Computed values

* Hf2ZrTiS8 [Pm]: rev-vdW-DF2 hole mass (harmonic mean over directions) 0.644 m_e
* orthorhombic Ca2O5STi2 [Fmm2, No. 42]: r2SCAN meta-GGA hole mass (harmonic mean over directions) 2.943 m_e
* trigonal HgMg2Se2Te [P3m1, No. 156]: r²SCAN+D3(BJ) hole mass (harmonic mean over directions) 0.239 m_e
* monoclinic Ba2O8Zr3 [C2/m, No. 12]: r2SCAN meta-GGA (remark: doubtful) hole mass (harmonic mean over directions) 2.858 m_e
* ZnIn2Se3S [Cm]: DFT (PBEsol) hole mass (harmonic mean over directions) 0.277 m_e, shear modulus (Hill average) 20.75 GPa, Young's modulus (Hill average) 53.00 GPa, highest zone-centre vibration of the computed cell 296.2 cm⁻¹, energy of mixing from ZnIn2Se4 and ZnIn2S4 in the P-42m structure 2.426 meV/atom, Poisson's ratio (Hill average) 0.277
* Mg6SeS2Te3 [P31m]: r²SCAN-L (remark: doubtful) hole mass (harmonic mean over directions) 0.544 m_e
* monoclinic Cs2Se4Sn2Sr [C2/m, No. 12]: r2SCAN meta-GGA (remark: doubtful) hole mass (harmonic mean over directions) 0.610 m_e
* orthorhombic AgBa2CuLu2S6 [Amm2, No. 38]: DFT (PBEsol) hole mass (harmonic mean over directions) 0.573 m_e, median energy of the optical transitions 5.186 eV, energy of mixing from BaLuCuS3 and BaLuAgS3 in the Cmcm structure 1.576 meV/atom